Computed values

crystal  space group  system  theory  remark  result
wurtzstannite Cu₂HgGeS₄  -  silicon-on-germanium substitution, on 1 of 4 sublattice sites  HSE06  doubtful: the cell isn't fully relaxed  ΔE_sub -0.93 eV
Ti₃Ni₂Si₃  Cmcm, orthorhombic  neutral vacant titanium site (15-fold site), 48-atom supercell, referenced to the pure elements  r2SCAN+rVV10  -  formation enthalpy 3.72 eV
Al₂Se₅  Cc, monoclinic  -  rev-vdW-DF2  -  volume per atom 24.9 Å³ per atom
CaB₂NbO₆  R-3, rhombohedral  neutral vacant calcium site, 40-atom supercell, referenced to the pure elements  SevenNet-l3i5 (machine-learned potential)  -  formation enthalpy 3.57 eV
ordered In₀.₂Ga₀.₆Al₀.₂P  Cm, monoclinic  -  LDA  -  calculated direct gap Eg,dir 1.267 eV
Y2Sc3GaN6  C2/m  -  PBEsol  -  B0 190 GPa
ordered RbCl₀.₈I₀.₂  C2/m, monoclinic  (1 0 0) facet, 20.5 Å thick  PBEsol  -  calculated Eg 3.25 eV
Ti₃W₅  C2/m, monoclinic  neutral vacant tungsten site (next to 2 Ti and 6 W), supercell of 24 atoms, under tungsten-rich conditions  optB86b-vdW  doubtful: it includes the strain energy of another functional's geometry  formation enthalpy 3.65 eV